First-principles data

Within r2SCAN+rVV10, the reaction P=O + H2O → P(OH)-OH of one molecule with one P=O bond in borophosphosilicate glass with three B and two P to 14 Si (modelled as Si28B6P4O75) (at one 1.46 Å bond picked for a low product, with the attacked P bonded to 4 O, and the double bond's O to 1 P, at the transition state) (remark: the glass is a bond-switching model) is found to have an imaginary-mode wavenumber with the rest of the host held rigid of 1113 cm⁻¹, a distance from the attacked P to the double bond's O of 1.55 Å, a r(P_attacked–O_molecule) of 1.91 Å, a r(O_mol···H_transferred) of 1.25 Å and a distance from the double bond's O to the transferred H of 1.20 Å.
Within r2SCAN+rVV10, the reaction Si-C + HF → Si-F + H-C of one molecule with one Si-C bond in amorphous SiBCN with 8% H (modelled as Si28B24N54C8H10) (at one 1.82 Å bond picked for a low transition state, with the attacked Si bonded to 3 N and 1 C, and the leaving C to 1 B and 2 Si at angles of 106° and 133° to the bond, at the transition state) (remark: the glass is a bond-switching model; other bonds change too; the attacked bond doesn't fully break) is found to have an imaginary-mode wavenumber with the rest of the host held rigid of 51 cm⁻¹, a Si···C separation of the attacked centre and the leaving atom of 1.87 Å, a r(Si_attacked–F_molecule) of 2.87 Å, a r(F_mol···H_transferred) of 1.41 Å and a d(C_leaving–H_transferred) of 1.22 Å.
Within r2SCAN+rVV10, the reaction B-O + HF → B-F + H-O of one molecule with one B-O bond in borosilicate glass (BSG) with 4 B atoms per 15 Si atoms (Si30B8O72 cell) (at the TS of one bond taken as typical, 1.36 Å long, attacked B 3-fold coordinated by O, leaving O attached to 1 B and 1 Si at 143° from the bond) (remark: the glass is a bond-switching model) is found to have an imaginary-mode wavenumber with the rest of the host held rigid of 917 cm⁻¹, a B···O separation of the attacked centre and the leaving atom of 1.52 Å, a r(B_attacked–F_molecule) of 1.68 Å, a r(F_mol···H_transferred) of 1.16 Å and a d(O_leaving–H_transferred) of 1.23 Å.
Within r2SCAN+rVV10, the reaction Si-Si + HCl → Si-Cl + H-Si of one molecule with one Si-Si bond in hydrogenated amorphous silicon carbide (a-SiC:H, 42 at.% H, Si40C44H60 cell) (at one 2.28 Å bond picked for a low transition state, with the attacked Si bonded to 2 C and 2 Si, and the leaving Si to 3 C and 1 Si at angles of 103°, 112° and 117° to the bond, at the transition state) (remark: the glass is a bond-switching model; other bonds change too) is found to have an imaginary-mode wavenumber with the rest of the host held rigid of 737 cm⁻¹, an interatomic distance between the attacked and leaving silicon atoms of 2.48 Å, a r(Si_attacked–Cl_molecule) of 2.97 Å, a r(Cl_mol···H_transferred) of 1.76 Å and a d(Si_leaving–H_transferred) of 1.86 Å.
The reaction Si-Si + HF → Si-F + H-Si of one molecule with one Si-Si bond in Si-rich a-SiN:H with 13 at.% H (Si52N56H16 model) (at one 2.6 Å bond picked for a low transition state, with the attacked Si bonded to 2 N and 2 Si, and the leaving Si to 1 N and 3 Si at angles of 109°, 112° and 126° to the bond, at the transition state) was studied in r2SCAN+rVV10 (remark: the glass is a bond-switching model), where its imaginary-mode wavenumber with the rest of the host held rigid equals 680 cm⁻¹, its interatomic distance between the attacked and leaving silicon atoms equals 2.88 Å, its r(Si_attacked–F_molecule) equals 2.08 Å, its r(F_mol···H_transferred) equals 1.12 Å and its d(Si_leaving–H_transferred) equals 1.89 Å.
The reaction Si-N + H2 → Si-H + H-N of one molecule with one Si-N bond in amorphous SiOCN with 11% H (modelled as Si40O40N18C10H14) (at one 1.75 Å bond picked for a low product, with the attacked Si bonded to 2 O and 2 N, and the leaving N to 3 Si at angles of 125° and 126° to the bond, at the transition state) was studied in r2SCAN+rVV10 (remark: the glass is a bond-switching model), where its imaginary-mode wavenumber with the rest of the host held rigid equals 1107 cm⁻¹, its Si···N separation of the attacked centre and the leaving atom equals 1.93 Å, its distance of the molecule's attacking hydrogen atom from the attacked silicon atom equals 1.73 Å, its d(H_attacking–H_transferred) equals 1.18 Å and its d(N_leaving–H_transferred) equals 1.21 Å.
The reaction Si-CH3 + H2S → Si-SH + CH4 of one molecule with one Si-CH3 bond in organosilicate glass (SiCOH) with two methyl groups to three Si (modelled as Si27C18O45H54) (at one 1.84 Å bond picked as typical, with the attacked Si bonded to 3 O and 1 C, and the leaving C to 3 H and 1 Si at angles of 111°, 111° and 111° to the bond, at the transition state) was studied in r2SCAN+rVV10 (remark: the glass is a bond-switching model), where its imaginary-mode wavenumber with the rest of the host held rigid equals 741 cm⁻¹, its Si···C separation of the attacked centre and the leaving atom equals 2.15 Å, its r(Si_attacked–S_molecule) equals 2.48 Å, its r(S_mol···H_transferred) equals 1.79 Å and its d(C_leaving–H_transferred) equals 1.29 Å.
Within r2SCAN+rVV10, the reaction Si-CH3 + H2O → Si-OH + CH4 of one molecule with one Si-CH3 bond in hydrogenated amorphous silicon carbon nitride (SiCN:H) with 39 at.% H (model composition Si36N22C28H54) (at the top of the barrier for cleaving one typical 1.87 Å bond between the attacked Si center with 2 N and 2 C ligands and a leaving C connected to 3 H and 1 Si at 110, 111 and 113 degrees to that bond) (remark: the glass is a bond-switching model) is found to have an imaginary-mode wavenumber with the rest of the host held rigid of 963 cm⁻¹, a Si···C separation of the attacked centre and the leaving atom of 2.28 Å, a r(Si_attacked–O_molecule) of 2.01 Å, a r(O_mol···H_transferred) of 1.29 Å and a d(C_leaving–H_transferred) of 1.30 Å.
The reaction Si-O + HF → Si-F + H-O of one molecule with one Si-O bond in a-Hf2Si2O5N2 (at one 1.68 Å bond picked as typical, with the attacked Si bonded to 2 O and 2 N, and the leaving O to 1 Si and 2 Hf at angles of 92° and 127° to the bond, at the transition state) was studied in r2SCAN+rVV10 (remark: a learned potential made the glass; other bonds change too; the highest of 2 saddles; the attacked bond doesn't fully break; a higher saddle may lie on the way), where its imaginary-mode wavenumber with the rest of the host held rigid equals 496 cm⁻¹, its Si···O separation of the attacked centre and the leaving atom equals 1.77 Å, its r(Si_attacked–F_molecule) equals 2.14 Å, its r(F_mol···H_transferred) equals 1.14 Å and its d(O_leaving–H_transferred) equals 1.25 Å.
The reaction Si-CH3 + H2O → Si-OH + CH4 of one molecule with one Si-CH3 bond in organosilicate glass (SiCOH) with CH3/Si = 1 (Si22C22O33H66 model) (saddle-point configuration for a single 1.85 Å bond chosen for a low saddle-point energy, nearest neighbours 2 O and 2 C for the attacked Si, 3 H and 1 Si for the leaving C, angles to the bond at the latter 111°, 111° and 113°) was studied in r2SCAN+rVV10 (remark: the glass is a bond-switching model), where its imaginary-mode wavenumber with the rest of the host held rigid equals 951 cm⁻¹, its Si···C separation of the attacked centre and the leaving atom equals 2.17 Å, its r(Si_attacked–O_molecule) equals 1.89 Å, its r(O_mol···H_transferred) equals 1.31 Å and its d(C_leaving–H_transferred) equals 1.29 Å.
The reaction Si-H + HF → Si-F + H2 of one molecule with one Si-H bond in amorphous SiN:H network in which H makes up 20% of the atoms (Si44N62H26 cell) (at one 1.48 Å bond picked for a low transition state, with the attacked Si bonded to H at 1.48, N at 1.69, N at 1.72 and N at 1.78 Å, and the leaving H to 1 Si, at the transition state) was studied in r2SCAN+rVV10 (remark: the glass is a bond-switching model; other bonds change too), where its imaginary-mode wavenumber with the rest of the host held rigid equals 403 cm⁻¹, its Si···H separation of the attacked centre and the leaving atom equals 1.66 Å, its r(Si_attacked–F_molecule) equals 2.47 Å, its r(F_mol···H_transferred) equals 1.26 Å and its distance d between the departing hydrogen and the hydrogen being transferred equals 0.93 Å.
Within r2SCAN+rVV10, the reaction Si-O + H2S → Si-SH + H-O of one molecule with one Si-O bond in amorphous SiO2 (at one 1.61 Å bond picked as typical, with the attacked Si bonded to 4 O, and the leaving O to 2 Si at an angle of 158° to the bond, at the transition state) (remark: a learned potential made the glass) is found to have an imaginary-mode wavenumber with the rest of the host held rigid of 118 cm⁻¹, a Si···O separation of the attacked centre and the leaving atom of 1.92 Å, a r(Si_attacked–S_molecule) of 2.34 Å, a r(S_mol···H_transferred) of 1.87 Å and a d(O_leaving–H_transferred) of 1.04 Å.